Computed values

| crystal | symmetry | method | remark | mixing energy relative to Ba₃SnO and Sr₃SnO in the Pm3̄m structure [meV per atom] |
|---|---|---|---|---|
| Ba₂SrSnO | P4/mmm | DFT-r2SCAN | doubtful: the cell and its end members may not have kept one structure | 24.02 |